Calculations on the (100) Au1 La1 O3 surface [P2₁/m] (15.3 Å film) with DFT-r2SCAN yield an ionisation energy of 4.39 eV.
With DFT-HSE06, we obtain for the (110) La3 N1 Se1 Te1 surface [P2₁/m] (7.6 Å film) (remark: doubtful: it includes the strain energy of another functional's geometry) a surface energy σ of 0.64 J m-2.
Calculations on the (101) Bi1 O2 Sc2 surface [I4/mmm] (10.5 Å film) with DFT-HSE06 yield a calculated E_gap of 0.00 eV.
With DFT-PBEsol, we obtain for Co1 Fe5 Mn2 [P6̄m2] (remark: doubtful) a net magnetization of 0.03 μB per atom.
With DFT-r2SCAN, we obtain for Cd_Mg in B2 Mg2 Rh5 Zn1 [P4/mbm] (1 in 8) a substitution energy of 1.07 eV.
With DFT-PBEsol, we obtain for the (101̄0) Ge1 Sc2 Se1 surface [R3̄m] (6.6 Å film) an electron work function of 3.80 eV.
Calculations on Ag6 Co1 Cu6 Ru3 [Pm] with DFT-PBEsol yield a mean Co–neighbor distance (12 nearest neighbors) of 2.670 Å and a mean Ru–neighbor distance (12 nearest neighbors) of 2.693 Å.
Calculations on Mg2SiO4 [Fddd] with DFT-r2SCAN yield a cell length a of 5.827 Å, a length of lattice vector b of 9.288 Å and a lattice constant c of 10.77 Å.